First-principles data

Formula & Symmetry & System & Theory & Result \\
\hline
CaCu5-type Co$_{5}$Y & - & double counting: fixed, kelvin: 600 & PBEsol+DMFT at 600 K with a fixed double counting, paramagnetic & energy gap from paramagnetic DMFT 0.0 eV; m*/m$_{DFT}$ from DMFT 2.2; electronic specific heat coefficient γ per formula unit from dynamical mean-field theory 88.0 mJ/(mol K²); DMFT long-time local moment along one axis in the paramagnetic state, maximum over sites 0.8 μ_B; largest instantaneous local magnetic moment along one axis from DMFT 1.58 μ_B \\
orthorhombic CoFeTi$_{2}$As$_{2}$ & Immm & double counting: fixed, kelvin: 600 & PBEsol+DMFT at 600 K with a fixed double counting, paramagnetic & energy gap from paramagnetic DMFT 0.0 eV; DMFT long-time local moment along one axis in the paramagnetic state, maximum over sites 1.8 μ_B; largest instantaneous local magnetic moment along one axis from DMFT 2.26 μ_B \\
tetragonal Pt$_{2}$NiFe & P4/mmm & double counting: fixed, kelvin: 600 & PBEsol+DMFT at 600 K with a fixed double counting, paramagnetic & energy gap from paramagnetic DMFT 0.0 eV; DMFT long-time local moment along one axis in the paramagnetic state, maximum over sites 2.8 μ_B; largest instantaneous local magnetic moment along one axis from DMFT 2.99 μ_B \\
monoclinic MnRb$_{2}$O$_{3}$ & C2/c & double counting: following, kelvin: 600 & PBEsol+DMFT at 600 K with no U on the anions, paramagnetic & energy gap from paramagnetic DMFT 1.3 eV; DMFT long-time local moment along one axis in the paramagnetic state, maximum over sites 2.8 μ_B; largest instantaneous local magnetic moment along one axis from DMFT 3.08 μ_B \\